formula, case, method, remark, result
a-InGaO (In:Ga = 1:5), hydroxyl's H at interstitial H (charge +1), r²SCAN, "such values missed their lab check, which had only other elements; a learned potential made the glass; some sites include a lasting rearrangement of the glass", "arithmetic mean of the ²H C_Q magnitudes at 32 sites 0.225 MHz; ²H nuclear quadrupole coupling constant C_Q (absolute value, minimum over 32 sites) 0.117 MHz; largest absolute ²H quadrupole coupling constant C_Q among 32 sites 0.291 MHz; standard deviation (1σ) of the magnitude of the ²H quadrupolar coupling constant C_Q over 32 sites 0.048 MHz; average absolute quadrupolar coupling constant C_Q of H-2, 14 sites with its O bonded to 2 Ga 0.229 MHz; mean magnitude of the ²H quadrupolar coupling constant C_Q over the 5 sites whose O is bonded to 2 In and 1 Ga 0.254 MHz"
pristine (111) facet of Ir, "ordered monolayer of the alkyne C8H6 (R-C≡CH → RCC* + ½ H2, R = phenyl), 3.93 molecules per square nanometre, with 2 in the computational cell", BEEF-vdW on rev-vdW-DF2 geometries, this kind of calculation missed its lab check; such changes were mostly too negative, ΔΦ -2.16 eV
"AlN(10-10), with one F on each top Al and one H on each top N", "Mo atom (bonded to 2 O and 2 Cl, and to 2 F of the surface) of intact adsorbed MoO2Cl2, adsorbed at a surface density of 1.08 × 10¹⁴ per cm²", r2SCAN ΔSCF on r2SCAN+rVV10 geometries, not checked against measurements; less sure for a transition metal in a compound, "Mo 3d5/2 core-level shift relative to Mo bonded to 2 O and 2 Cl in gas-phase MoO2Cl2 -1.07 eV; Mo 3d5/2 core-level shift excluding final-state screening (vs. Mo coordinated to 2 O and 2 Cl in MoO2Cl2 gas) -0.09 eV; Mo 3d5/2 XPS shift, final-state part (ref. Mo bonded to 2 O and 2 Cl in MoO2Cl2 gas) -0.98 eV"
a-In–Ga–Zn–O with cation ratio In:Ga:Zn = 1:2:1, "O atom (bonded to 1 In, 2 Ga and 1 Zn; 3.01 Å from the defect) at an O vacancy holding one H (charge +1; as H on metal; the missing O was bonded to 1 In and 2 Ga; nearest metals Ga at 1.9 Å, In at 2.1 Å, Ga at 2.4 Å, Zn at 2.8 Å and In at 3.6 Å)", r²SCAN, "not checked against measurements; a learned potential made the glass; without the cell's charged background, about 0.2 eV higher per unit of positive charge; with the core hole its sign may differ", "O 1s binding energy shift without final-state effects, relative to the O average in the defect-free film 0.64 eV; O 1s binding energy shift in the initial-state approximation, relative to the same atom without the defect 0.12 eV"